We ran transition-state theory on HSE06-D3(BJ)//r²SCAN+rVV10 with a CCSD(T) cluster correction on the reaction O-H* + InMe3 → O-InMe2* + CH4 (first ligand exchange) on dried amorphous SiO2, with strained, exposed Si and 1.4 free OH per nm² (1.45 nm² supercell) (remark: r2SCAN+rVV10 missed its lab check on barriers; may bind too strongly, as part of the slab is held; one patch of a glass that a learned potential made) and found that its log10 of the rate constant of crossing the barrier in s⁻¹ (from the adsorbed state, 100 °C) is 4.3, its log10 of the rate constant of crossing the barrier in s⁻¹ (from the adsorbed state, 200 °C) is 5.9, its log10 of the rate constant of crossing the barrier in s⁻¹ (from the adsorbed state, 300 °C) is 7.0 and its log10 of the rate constant of crossing the barrier in s⁻¹ (from the adsorbed state, 400 °C) is 7.7.
We ran optB88-vdW on rev-vdW-DF2 geometries on an ordered monolayer of the carboxylic acid C7HF5O2 (R-COOH → RCOO* + ½ H2, R = pentafluorophenyl) on bare Ni(111) (remark: this kind of calculation missed its lab check) and found that its packing density with the lowest energy per molecule (out of 2.75, 3.21 and 3.85) is 3.85 molecules/nm².
We ran RPBE on rescaled rev-vdW-DF2 geometries on substitutional Rh at the Co site 0.1 Å below the Co/Si-terminated CoSi(100) surface (remark: the same calculation in rev-vdW-DF2 missed its lab check on pure metals) and found that its segregation energy (from the like site 4.3 Å deep, negative if this site is favored) is -0.71 eV.
We ran G₀W₀@r²SCAN + r²SCAN relaxation energies on a vanadium dopant on a Si site in hafnon (hafnium silicate) (remark: less sure for a partly filled d or f shell; the host's gap may be too narrow; not converged with the cell's size; not checked against measurements) and found that its transition level above valence band (+1/0) is 3.72 eV.
When the band of the C-H stretch of CH3 bonded to N (the highest in wavenumber of 7 such; 2 modes per cell) at the reacting site after the step Ta(NMe2)5 → Ta(NMe2)4* + NMe2* on clean Ru(0001) (cell area 1.0 nm²) is calculated with rev-vdW-DF2 (remark: not checked against measurements; the product may have lower forms), the infrared intensity (per cell, field normal to the surface) is 0.1 km/mol.
When a Si atom (in Cl5Si2; bonded to 3 Cl and Si) of the adsorbed product of the step O-H* + Si2Cl6 → O-Si(SiCl3)Cl2* + HCl (SiCl3 = trichlorosilyl) on hydroxylated wurtzite ZnO(10-10) with 3.0 terminal OH, 3.0 bridging OH and 3.0 H2O per nm² (coverage = 0.75/nm2) is calculated with r²SCAN ΔSCF on r²SCAN+rVV10 geometries (remark: not checked against measurements; the product may have lower forms), the core-level Si 2p3/2 binding-energy shift (relative to Si bonded to 3 Cl and Si in gaseous Si2Cl6) is -1.48 eV, the initial-state part of the Si 2p3/2 shift (relative to Si bonded to 3 Cl and Si in gaseous Si2Cl6) is -0.62 eV and the final-state (screening) part of the Si 2p3/2 shift (relative to Si bonded to 3 Cl and Si in gaseous Si2Cl6) is -0.86 eV.
When an O atom (bonded to 3 Ga; 3.22 Å from the defect) at an O vacancy (charge 0; the missing O was bonded to 4 Ga; nearest metals Ga at 1.2 Å, Ga at 1.7 Å, Ga at 2.2 Å, Ga at 2.5 Å and Ga at 3.5 Å) in amorphous Ga2O3 (a-Ga2O3) is calculated with r²SCAN (remark: not checked against measurements; a learned potential made the glass; with the core hole its sign may differ), the initial-state O 1s binding-energy shift (relative to its element's mean in the defect-free film) is 0.00 eV and the initial-state O 1s binding-energy shift (relative to the same atom without the defect) is 0.01 eV.
We ran r²SCAN on an O atom (bonded to 3 Ga; 3.53 Å from the defect) at an O vacancy (charge 0; the missing O was bonded to 2 Ga and 1 Zn; nearest metals Zn at 1.6 Å, Ga at 1.7 Å, Ga at 1.7 Å, Ga at 3.2 Å and Ga at 3.7 Å) in amorphous Ga-Zn oxide (Ga:Zn = 5:1) (remark: such values missed their lab check; a learned potential made the glass) and found that its quadrupole coupling C_Q of ¹⁷O is 4.98 MHz and its field-gradient asymmetry η is 0.02.
We ran G0W0@ωB97X-D3(BJ)//ωB97X-D3(BJ) on gaseous Mo(CO)3(PMe3) (name: tricarbonyl(trimethylphosphine)molybdenum) (remark: not checked against measurements) and found that its binding energy of occupied level 19 (counted from the highest, with levels of like energy grouped) is 23.0 eV, its binding energy of occupied level 20 (counted from the highest, with levels of like energy grouped) is 24.8 eV, its binding energy of occupied level 21 (counted from the highest, with levels of like energy grouped) is 32.7 eV and its binding energy of occupied level 22 (counted from the highest, with levels of like energy grouped) is 33.4 eV.
We ran a mean-field microkinetic model on r²SCAN+rVV10//rev-vdW-DF2 (worse than guessing on published processes) on thermal ALD of Mo5Si3 on Si-terminated Mo5Si3(110) from MoF5, then SiH4 (doses: 10 Pa for 2 s then 100 Pa for 10 s, with 5 s purges) (remark: this model missed its lab check; growth from the precursor alone may be false; some by-products' volatility is assumed; saturation is unsure, as dense layers rebuild the surface; no growth of Mo5Si3; that may be false, as this functional puts deposition too far uphill) and found that its net Mo growth per cycle (100 °C) is 0.00 atoms/nm² and its net Si growth per cycle (100 °C) is 0.00 atoms/nm².
We ran r²SCAN on a Zn dopant on a Ta site (ZnTa) in hexagonal tantalum nitride (P-62m, hexagonal) (most favorable crystallographically distinct site, rich conditions limited only by the pure elements or spontaneous vacancies, no other intermetallics or compounds included) (remark: not checked against measurements; may not be converged with the cell's size) and found that its solution energy (Ta-rich, Zn from bulk Zn) is 3.14 eV and its solution energy (N-rich, Zn from bulk Zn) is 0.44 eV.
We ran PBEsol on HSE06 geometries on O on N's site next to O on N's site in h-BN (P63/mmc) (at the measured lattice, charge +1, spin 1/2, about Cs symmetry, nucleus: N with 3 B at 1.45 Å, 3.9 Å from the atom with the most spin, mean of 2 alike) and found that its isotropic ¹⁴N hyperfine coupling a is 0.83 MHz, its axial ¹⁴N hyperfine coupling b (A∥ = a + 2b) is 0.16 MHz, its quadrupole coupling eQVzz/h of ¹⁴N is 0.22 MHz and its net spin on the atom (in its Voronoi cell) is 0.002 electrons.
When Pca2₁ Hf0.5Zr0.5O2 with 3.12% Ba on cation sites, compensated by vacancies on 1.56% of O sites (-1% biaxial strain relative to the polar phase's (001) plane, lowest-energy orientation for this phase, one Zr16Hf15BaO63 SQS cell) is calculated with HSE06 on r²SCAN+rVV10 geometries (remark: not checked against measurements), the highest filled level relative to the polar Pca21 film's (aligned at the anions) is 0.00 eV and the lowest empty level relative to the polar Pca21 film's (aligned at the anions) is 0.00 eV.
We ran ωB97M-V/SMD//B3LYP-D4 on the second intermediate in the aqueous oxidation of the Si-C bond of SiF3-CH2SiH3 (a cluster model of SiC or SiCO) by HO2⁻ (3 further explicit waters, etchant at 1 mol/L, multistep oxidation; at this point: adduct) and found that its Si-C Wiberg bond order (bond to the leaving group) is 0.70, its intrinsic atomic orbital charge on the central Si is 1.84 e and its intrinsic atomic orbital charge on the leaving C is -1.10 e.
We ran HSE06 on r²SCAN geometries on an O atom (bonded to 3 In and 1 Ga at 1.89 to 2.49 Å) in amorphous mixed oxide of indium, gallium and zinc in the atomic proportions 1:2:1 (sample 7, generated by quenching, no defect introduced) (remark: such values missed their lab check; a learned potential made the glass) and found that its quadrupole coupling C_Q of ¹⁷O is -1.66 MHz.
When outward diffusion of F at the Si/Ti-terminated C54-TiSi2(131) surface (axes a < b < c, the most weakly bound atom of an adsorbed layer of 5.4 F atoms/nm² (4 per cell), with the others left on the surface, from its most stable site 2.15 to 4.3 Å deep to that up to 2.15 Å deep) is calculated with r²SCAN+rVV10 + harmonic transition-state theory on rescaled rev-vdW-DF2 geometries and vibrations (remark: not checked against measurements; metastable, as a structure with a displaced host atom lies lower; the saddle leads to a state with a displaced host atom), the log10 of the rate constant in s⁻¹ (200 °C) is -1.7, the log10 of the rate constant in s⁻¹ (300 °C) is 0.8 and the log10 of the rate constant in s⁻¹ (400 °C) is 2.6.